Simulation summary

Sn₄Ru₄Ca₃ (I4̄3m) by r2SCAN meta-GGA → main component Vzz of the EFG tensor at Ca -4.94 ×10²¹ V/m², EFG asymmetry parameter η at the Ca site 0.00, unsigned quadrupole coupling constant (QCC) of Ca 4.87 MHz, highest zero-field quadrupole resonance frequency of the Ca nuclei 1.04 MHz, main component Vzz of the EFG tensor at Ru -3.82 ×10²¹ V/m², EFG asymmetry parameter η at the Ru site 0.00
Ba6Ge2NH (P21/c) by r²SCAN+rVV10 → main component Vzz of the EFG tensor at Ge 3.10 ×10²¹ V/m², EFG asymmetry parameter η at the Ge site 0.73, unsigned quadrupole coupling constant (QCC) of Ge 14.7 MHz, highest zero-field quadrupole resonance frequency of the Ge nuclei 2.34 MHz, main component Vzz of the EFG tensor at N -0.23 ×10²¹ V/m², EFG asymmetry parameter η at the N site 0.59